CeIr5 (F-43m): theory against experiment

Band gap. Calculations give 0.00 eV with r²SCAN and 0.00 eV with PBE. Experiment gives 0 eV (AuBe5 type, a metal, no gap).